First-principles data

YZrAl4 (F-43m) by SOGGA11 → volume 20 Å³/atom
In2AlGaSe4 (Cm) by DFT-HSE06 → calculated band gap 1.3 eV
MgSc2SiO6 (I4/m) by DFT-PBEsol → lowest optical phonon at the zone centre (negative if imaginary) -279.1 cm⁻¹, mean electronic relative permittivity 5.031, long-wavelength refractive index (mean over directions) 2.243, birefringence (extraordinary less ordinary index) 0.216
Ga3AlSbP3 (Pm) by DFT-r2SCAN (remark: without LO-TO splitting) → highest zone-center phonon 405 cm-1
ZrNb2Al (P4/mmm) by MS0 → volume 18 Å³/atom
Zr2Sn (I4/mcm) by optB86b-vdW → volume 23 Å³/atom
Cu2SnCl6 (R3) by DFT-PBEsol → electron effective mass 0.42 m_e
Tl3SbS3 (R3m) by DFT (LDA) → volume 25 Å³/atom